Simulation summary

At the HSE06 + one-dimensional multiphonon theory level, Pt_Ti in rutile (TiO2) (total magnetic moment 2 μB for q = +2 and 1 μB for q = +1) (remark: the spin is unsure; depends on the cell's size; the host also self-traps holes; such values missed their lab check badly, and real capture can be far faster) shows a direct multiphonon capture cross-section at 300 K (hole capture at charge +1) of 1.7e-15 cm², a direct multiphonon capture cross-section at 150 K (hole capture at charge +1) of 2.4e-15 cm², a direct multiphonon capture cross-section at 450 K (hole capture at charge +1) of 1.4e-15 cm², a direct multiphonon capture coefficient at 300 K (hole capture at charge +1) of 1.2e-08 cm³/s and an activation energy of the capture cross-section near 300 K (hole capture at charge +1) of -0.01 eV.